## tetragonal RuLu<sub>2</sub> [No. 139]
DFT (PBEsol) results
magnetic moment per atom: 0.0 μB/atom

## orthorhombic InMg<sub>2</sub>Sr<sub>2</sub> [No. 71]
DFT (PBEsol) results
ρ: 3.49 g/cc
electronic DOS g(E<sub>F</sub>): 0.68 per eV per atom

## monoclinic RhSbAs [No. 14]
HSE06 hybrid DFT results
computed smallest direct band-gap energy E<sub>g</sub>,dir: 0.78 eV
expt.: band gap 0.4 eV (ceramic, 300 to 500 K, approximate thermal gap, sintered sample, resistivity vs temperature)

## hexagonal SnAlBa [No. 187]
r²SCAN+rVV10 results
volume: 32 Å^3/atom